Calculated properties

formula, case, method, remark, result
thermal Ni ALD on Ni(111) (Ni(acac)2 + (CH3)2NNH2), "doses: 10 Pa for 2 s then 100 Pa for 10 s, with 5 s purges, acac: acetylacetonate", a mean-field microkinetic model on rev-vdW-DF2 (worse than guessing on published processes), "this model missed its lab check; may miss an oxide, with no Hubbard U; the model has no sink for the precursor's carbon, so any that stays limits growth; self-limited growth, with solid C favoured", net Ni growth per cycle (400 °C) 0.34 atoms/nm²
"thermal ALD of NiSi on Ni/Si-terminated NiSi(010) (axes b < a < c) from Ni(iPr-amd)2, then SiH3Cl", "doses: 10 Pa for 2 s then 100 Pa for 10 s, with 5 s purges, iPr-amd: N,N'-diisopropylacetamidinate", a mean-field microkinetic model on optB88-vdW//rev-vdW-DF2 (worse than guessing on published processes), "this model missed its lab check; growth from the precursor alone may be false; the precursor already loosens a ligand as it lands; the model has no sink for the precursor's carbon, so any that stays limits growth; saturation is unsure, as dense layers rebuild the surface; no growth of NiSi, with solid Si3N4 favoured; that may be false, as this functional puts deposition too far uphill", net Ni growth per cycle (100 °C) 0.00 atoms/nm²; net Si growth per cycle (100 °C) 0.00 atoms/nm²; net Ni growth per cycle (200 °C) 0.00 atoms/nm²; net Si growth per cycle (200 °C) 0.00 atoms/nm²; net Ni growth per cycle (400 °C) 0.00 atoms/nm²; net Si growth per cycle (400 °C) 0.00 atoms/nm²
"thermal ALD of NiSi2 on Si-terminated NiSi2(111) from Ni(iPr-dad)2, then Si2H6", "doses: 10 Pa for 2 s then 100 Pa for 10 s, with 5 s purges, iPr-dad: 1,4-diisopropyl-1,4-diazabutadiene", a mean-field microkinetic model on r2SCAN+rVV10//rev-vdW-DF2 (worse than guessing on published processes), "this model missed its lab check; growth from the precursor alone may be false; the model has no sink for the precursor's carbon, so any that stays limits growth; no growth of NiSi2; that may be false, as this functional puts deposition too far uphill", net Ni growth per cycle (100 °C) 0.00 atoms/nm²; net Si growth per cycle (100 °C) 0.00 atoms/nm²